Task: estimate the DFT-LDA result for La-doped wurtzite GaN with La on 16.7% of cation sites ((0001) film, equibiaxial strain +2%, one SQS realization, cell contents Ga$_{40}$La$_{8}$N$_{48}$) (remark: not checked against measurements).
Answer: squared thickness-mode coupling factor k_t² 4.3 %